Formula & Symmetry & lab value & Theory & Calculated energy gap [eV] \\
\hline
ferroelectric lithium tantalate & R3c & band gap 4.7 eV & hybrid DFT (HSE06) & 5.46 \\
KNaAl2Te4 & I-4 & - & r2SCAN+rVV10 & 2.42 \\
Mg(ClO2)2 & P21/c & - & hybrid DFT (HSE06) & 4.50 \\
BaPoO3 & Imma & - & hybrid DFT (HSE06) & 0.35 \\